Computed values

Within DFT-r2SCAN, the strontium cobalt silicide SrCoSi₃ [I4mm] is found to have a modulus of rigidity of 55.9 GPa and a modulus of elasticity of 142 GPa.
Within DFT-r2SCAN, Fe₃Co₄In intermetallic [P4/mmm] is found to have a modulus of rigidity of 102 GPa and a modulus of elasticity of 258 GPa.
Within DFT-r2SCAN, CeRu4P12 [Im-3] is found to have a modulus of rigidity of 119 GPa and a modulus of elasticity of 292 GPa.
LiCaAsO₄ [Cmcm] was studied in DFT-r2SCAN, where its modulus of rigidity equals 39 GPa and its modulus of elasticity equals 101 GPa.
Within DFT-r2SCAN, inverse Heusler Mn₂CoSi is found to have a modulus of rigidity of 116 GPa and a modulus of elasticity of 283 GPa.
the calcium scandium antimonide CaScSb [P4/nmm] was studied in DFT-r2SCAN, where its modulus of rigidity equals 35 GPa and its modulus of elasticity equals 86 GPa.
TiTa2Fe8Al [P3m1] was studied in DFT-r2SCAN, where its modulus of rigidity equals 102 GPa and its modulus of elasticity equals 254 GPa.
Within r²SCAN+rVV10, SrGa₂Ge₂O₈ [P2₁/c] is found to have a modulus of rigidity of 28 GPa and a modulus of elasticity of 74 GPa.
the samarium iron aluminum sulfide Sm₃FeAlS₇ [P6₃] was studied in DFT-r2SCAN, where its modulus of rigidity equals 31 GPa and its modulus of elasticity equals 81 GPa.
Within DFT-r2SCAN, MoRu₄Ga₃ intermetallic [I4/mmm] is found to have a modulus of rigidity of 107 GPa and a modulus of elasticity of 280 GPa.
LiVSiO₄ [Cmcm] was studied in r²SCAN+U+rVV10, where its modulus of rigidity equals 84 GPa and its modulus of elasticity equals 214 GPa.
Ti₄MoC₄N [R-3m] was studied in DFT-r2SCAN, where its modulus of rigidity equals 208 GPa and its modulus of elasticity equals 503 GPa.
Fe₄Ni₅ intermetallic [I4/mmm] was studied in DFT-r2SCAN, where its modulus of rigidity equals 85 GPa and its modulus of elasticity equals 224 GPa.
Within r²SCAN+U, VSb₄O₁₂ [P1] is found to have a modulus of rigidity of 78 GPa and a modulus of elasticity of 194 GPa.
Within DFT-r2SCAN, the titanium vanadium silicide Ti₃V₂Si₃ [P6₃/mcm] is found to have a modulus of rigidity of 109 GPa and a modulus of elasticity of 267 GPa.
Within r²SCAN+rVV10, chalcopyrite CuGaTe₂ [I-42d] (without spin polarization) is found to have a modulus of rigidity of 28.3 GPa and a modulus of elasticity of 72.9 GPa. Experimentally, CuGaTe2 (chalcopyrite, I-42d) has a Young's modulus of 60.4 GPa (ultrasound).